Computed values

- CsKPdH4 (I-4m2), neutral H interstitial, 56-atom cell: HSE06 largest displacement of a host atom 0.130 Å
- IrPd₃As₈ (0001) surface (R-3), 3.5-Å-thick slab: PBEsol (remark: doubtful: the cells may differ in a second way, such as a distortion that only some of them made, so their differences needn't come from the stated change) E_vac − EF 4.8 eV